DFT-PBEsol run on Ca2HfO6V (#123), same cell size and shape as Ca2TiVO6 finished: average nearest-neighbor distance = 2.009 Å, average distance from the Hf site to its 6 nearest neighbors = 1.932 Å
DFT-PBE run on Al10MoW (#149), +2% biaxial (10-10) strain at constant perpendicular cell length finished: average nearest-neighbor distance = 2.797 Å, minimum first-shell distance around Mo = 2.792 Å, d_max from Mo to its first coordination shell = 2.882 Å
DFT-PBE run on Nb2S8TaV, 2D form, isotropic in-plane strain of +1.2% finished: average nearest-neighbor distance = 2.446 Å, thickness d from the bottommost to the topmost atom = 3.059 Å, minimum first-shell distance around S = 2.419 Å, d_max from S to its first coordination shell = 2.493 Å
DFT-PBEsol run on CN4Nb2Ti3 (#160), [0001] axis strained by +2%, remaining dimensions unchanged finished: average nearest-neighbor distance = 2.150 Å, minimum first-shell distance around N = 2.107 Å, d_max from N to its first coordination shell = 2.211 Å
DFT-PBE run on Cd3Mn (#123), +0.75% [100]/[001] shear strain finished: average nearest-neighbor distance = 2.987 Å, minimum first-shell distance around Mn = 2.987 Å, d_max from Mn to its first coordination shell = 3.139 Å
DFT-PBE run on Y2Si2O7 (C2/m), on the lattice of Sc2Si2O7 finished: average nearest-neighbor distance = 1.705 Å, average distance from the Y site to its 6 nearest neighbors = 2.184 Å
PBE+D3(BJ) run on BCSiV (#160), same cell size and shape as BVCGe finished: average nearest-neighbor distance = 1.951 Å, average distance from the Si site to its 13 nearest neighbors = 2.898 Å
DFT-PBE run on O8TaV3 (#65), same cell size and shape as TaNb3O8 finished: average nearest-neighbor distance = 1.977 Å, average distance from the V site to its 6 nearest neighbors = 2.043 Å
DFT-PBE run on GaIn3Te4 (#97), +4.5% biaxial (001) strain at constant perpendicular cell length finished: average nearest-neighbor distance = 3.041 Å, minimum first-shell distance around In = 2.860 Å, d_max from In to its first coordination shell = 3.710 Å
DFT-PBEsol run on Mg2ZnO3 (I4/mmm), +1.6% biaxial strain in the (001) plane, other dimensions held finished: average nearest-neighbor distance = 2.107 Å, minimum first-shell distance around Mg = 2.095 Å, d_max from Mg to its first coordination shell = 2.153 Å
DFT-PBE run on TaNb2C3 (P-6m2), on the lattice of TaNb2N3 finished: average nearest-neighbor distance = 2.235 Å, average distance from the C site to its 6 nearest neighbors = 2.236 Å
PBE+D3(BJ) run on WS2 (P63/mmc), +4.5% uniaxial strain along [1-100], other dimensions held finished: average nearest-neighbor distance = 2.413 Å, minimum first-shell distance around W = 2.413 Å, d_max from W to its first coordination shell = 2.444 Å
rev-vdW-DF2 run on Mo2SeTe3 (#156), [0001] axis strained by -3%, remaining dimensions unchanged finished: average nearest-neighbor distance = 2.667 Å, minimum first-shell distance around Se = 2.565 Å, d_max from Se to its first coordination shell = 2.565 Å
PBE+D3(BJ) run on Mo3S8V (#25), +1% biaxial (010) strain at constant perpendicular cell length finished: average nearest-neighbor distance = 2.382 Å, minimum first-shell distance around V = 2.346 Å, d_max from V to its first coordination shell = 2.361 Å
DFT-PBE run on Au3Fe3O8 (#155), -3% biaxial (0001) strain at constant perpendicular cell length finished: average nearest-neighbor distance = 1.883 Å, minimum first-shell distance around Fe = 1.813 Å, d_max from Fe to its first coordination shell = 1.883 Å
PBE+D3(BJ) run on S7SeSn2Ti2 (#156), uniaxial strain ε = +1.6% along [1-100] (remark: doubtful: the cells may differ in a second way, such as a distortion that only some of them made, so their differences needn't come from the stated change) finished: average nearest-neighbor distance = 2.503 Å, minimum first-shell distance around Ti = 2.411 Å, d_max from Ti to its first coordination shell = 2.600 Å